compound & space group & case & theory & result & experiment \\
\hline
B3As2Sb & I-4m2, no. 119 & at a pressure of 2.5 GPa & PET-OMat-S (machine-learned potential) & lattice thermal conductivity (κxx + κyy + κzz)/3 at 300 K 270.4 W/(m·K); phonon thermal conductivity perpendicular to the c-axis at 300 K 329.6 W/(m·K); mean κ_lat of the monoisotopic crystal at T = 300 K 320.4 W/(m·K) & - \\
indium monoantimonide (InSb) & - & - & PET-MAD-S 1.6 (machine-learned potential) & lattice thermal conductivity (κxx + κyy + κzz)/3 at 300 K 16.35 W/(m·K); mean κ_lat of the monoisotopic crystal at T = 300 K 16.45 W/(m·K) & thermal conductivity 0.17 W/(cm K) (273 K) \\
Si3GeC4 & P-43m, no. 215 & - & PET-OMAD-S+D3(BJ) (machine-learned potential) & lattice thermal conductivity (κxx + κyy + κzz)/3 at 300 K 227.8 W/(m·K); mean κ_lat of the monoisotopic crystal at T = 300 K 327.0 W/(m·K) & - \\
gallium aluminum phosphide (GaAlP2) & P-4m2, no. 115 & -0.8% isotropic strain within the (110) plane & PET-OMat-S (machine-learned potential) & lattice thermal conductivity (κxx + κyy + κzz)/3 at 300 K 38.84 W/(m·K); phonon thermal conductivity perpendicular to the c-axis at 300 K 44.00 W/(m·K); κL along the c axis at 300 K 28.52 W/(m·K); mean κ_lat of the monoisotopic crystal at T = 300 K 39.91 W/(m·K) & - \\